{"compound": "As4GeMg2Si", "space_group": "No. 82", "method": "r2SCAN", "hole eff. mass (directional harmonic avg.) [mₑ]": 0.248, "G_Hill [GPa]": 30.98, "Hill Young's modulus EH [GPa]": 79.86, "ω_max(Γ) of the simulation cell [cm⁻¹]": 384.5, "excess enthalpy over a mechanical mixture of I-42d MgSiAs2 and I-42d MgGeAs2 [meV per atom]": -0.454, "Poisson's ratio νH in the Hill approximation": 0.289}
{"compound": "N4Ru3W", "space_group": "No. 156", "method": "PBEsol", "intrinsic resistivity at 300 K [micro-ohm cm]": 38}
{"compound": "C4Si3W", "space_group": "No. 38", "system": "-4.5% biaxial strain parallel to (001)", "method": "MACE-MPA-0 (machine-learned potential)", "atomic volume [A^3/atom]": 11}
{"compound": "NbPS", "space_group": "No. 71", "method": "PET-MAD-S 1.6 (machine-learned potential)", "remark": "without LO-TO splitting", "maximum zone-center phonon frequency (no LO-TO splitting) [cm⁻¹]": 357}
{"compound": "Mg2SiSnSr", "space_group": "No. 107", "method": "BLYP", "atomic volume [A^3/atom]": 27}
{"compound": "Ca2Mg2Au4AlGa", "space_group": "C222", "method": "LDA", "remark": "doubtful", "electronic density of states near the Fermi level (within about 0.2 eV) [states/eV per atom]": 0.444}
{"compound": "Sc3Co2Ga", "space_group": "P4/mmm", "system": "-3.6% uniaxial strain along [001]", "method": "WC", "magnetization M [μB per atom]": 0.1}
{"compound": "CoCuSn4", "space_group": "P4/mmm", "method": "PBEsol", "out-of-plane (c-axis) ρλ product [10⁻¹⁶ Ω m²]": 12.23}
{"compound": "CrMoTa2", "space_group": "No. 225", "method": "PBEsol", "bulk modulus [GPa]": 239}
{"compound": "Sr2MnSeO6", "space_group": "I4/m", "system": "on the lattice of Sr2MnTeO6", "method": "r2SCAN", "largest on-site spin moment [μ_B]": 2.887}
{"compound": "GaLi2ScSe4", "space_group": "No. 82", "method": "r2SCAN", "remark": "doubtful", "hole eff. mass (directional harmonic avg.) [mₑ]": 1.449}
{"compound": "RuZn2Zr", "space_group": "No. 123", "system": "lattice fixed to that of ZrRuAu2", "method": "r2SCAN", "electronic density of states near the Fermi level (within about 0.2 eV) [states/eV per atom]": 0.651, "Drude ħω_p (rms average over x, y and z) [eV]": 5.590, "in-plane Drude plasma frequency [eV]": 5.980, "ħω_p,c [eV]": 4.713, "direction-averaged resistivity scaling figure of merit (ρ0λ) [10⁻¹⁶ Ω m²]": 9.350, "ρλ figure of merit for basal-plane transport [10⁻¹⁶ Ω m²]": 8.171}